single Rh adatom atop a coherently strained Co monolayer on Rh(111) by DFT-PBEsol (remark: a lower site may have been missed; the added element's arrangement is assumed) -> distance to the nearest Co atom (at the easiest hop's saddle) 2.26 Å, height above the clean surface's outermost atom (at the easiest hop's saddle) 1.52 Å, Bader charge (at the easiest hop's saddle) -0.31 e, magnitude of its Hirshfeld spin moment (at the easiest hop's saddle) 1.26 μB
fluorinated anatase TiO2(001) with 4.7 terminal F/nm², after 2:1 F-for-O substitution at 0.8 O/nm², 1.28 nm² cell by r²SCAN+rVV10 (remark: a rebuilt layer, which a real surface needn't reach; from a provisional projection) -> mean ICOHP of the intact back bonds to O before the modification (surface Ti bonded to 1 F of the added atoms) -4.57 eV, mean ICOHP of the intact back bonds to O after the modification (surface Ti bonded to 1 F of the added atoms) -4.24 eV
gas-phase dissociation Fe(CO)3(thf) → Fe(CO)2(thf) + CO, thf: tetrahydrofuran by B2GP-PLYP-D3(BJ)//ωB97X-D3(BJ) (remark: not checked against measurements; spin-contaminated) -> bond dissociation energy at 0 K 1.83 eV
Ge, Pd(Ge), at the measured lattice, charge 0, atom: Ge with 1 Pd at 2.38 Å and 3 Ge at 2.40 to 2.46 Å, 2.4 Å from the defect by DFT (r2SCAN) (remark: the ground state's spin is unsure) -> Bader charge of Ge (ground state) 0.02 e, change in the Bader charge of Ge (from the perfect crystal) 0.02 e
reaction Ru(dmbd)(CO)3(g) + 5/4 CH3OH(g) → Ru(s) + 5/4 dmbd(g) + 3/2 CO2(g) + 5/4 HCHO(g), dmbd: 2,3-dimethylbutadiene by optB88-vdW//rev-vdW-DF2 (remark: this method missed its lab check, putting depositions too far uphill) -> electronic reaction energy 0.51 eV, reaction free energy with each gas at 1 bar (200 °C) -0.65 eV, reaction free energy with each gas at 1 bar (300 °C) -0.87 eV, reaction free energy with each gas at 1 bar (400 °C) -1.08 eV
interstitial H near the interface of HfO2/SiO2 on Si(110), 1.8 Å into the amorphous SiO2 from interface 1, the upper (110) face of Si against SiO2, bonded to 1 O at charge +1, bonded to 1 Hf + 1 Si at charge -1 by HISS (remark: one site in one model; a metastable level in HSE06; the H stays a proton, with its electrons on the stack's own atoms; its depth differs with its charge; the same calculation in HSE06 missed its lab check) -> transition level above valence band of Si (0/-1) 0.29 eV
reaction SiF3-OSi(OH)3 + CH3COOH (aq, Si-O cleavage, SiO2 cluster model), 3 further explicit waters, etchant at 1 mol/L, associative path by ωB97M-V/SMD//B3LYP-D4 (remark: this method missed its lab check) -> electronic energy of the reactant complex relative to the separated reactants -51.6 kJ/mol, electronic energy of the first transition state relative to the separated reactants (Si-O forms) -48.5 kJ/mol, electronic energy of the first intermediate relative to the separated reactants (adduct) -52.0 kJ/mol, electronic energy of the second transition state relative to the separated reactants (Si-O forms) -28.6 kJ/mol, electronic energy of the second intermediate relative to the separated reactants (adduct) -58.6 kJ/mol, electronic energy of the third transition state relative to the separated reactants (Si-O breaks and H transfer) -20.0 kJ/mol
monolayer HfOF2 in the NbOI2 structure, relaxed from a polar start by DFT-PBEsol (remark: not checked against measurements; it has no polar well) -> lattice constant along the metal-oxygen chain axis 3.937 Å, lattice constant along the halogen-bridged axis 6.621 Å, thickness between its outer atomic planes 2.57 Å, metal dimerization (long minus short metal-metal distance across the halogen bridges) 0.000 Å